{"formula": "Si (silicon)", "sg": "#227", "case": "ordered alloy with selenium at a site fraction x = 1/16 on the silicon sublattice, neutral Si15Se cell of symmetry F-43m, in tension along [111], other stresses relaxed", "xc": "r²SCAN", "distance between the Si-Se neighbours that the load stretches most (at 0% tensile strain) [Å]": 2.546, "distance between the Si-Se neighbours that the load stretches most (at 1% tensile strain) [Å]": 2.587, "distance between the Si-Se neighbours that the load stretches most (at 2.5% tensile strain) [Å]": 2.669, "distance between the Si-Se neighbours that the load stretches most (at 3.1% tensile strain) [Å]": 2.714, "distance between the Si-Se neighbours that the load stretches most (at 3.8% tensile strain) [Å]": 2.762, "distance between the Si-Se neighbours that the load stretches most (at 4.1% tensile strain) [Å]": 2.786}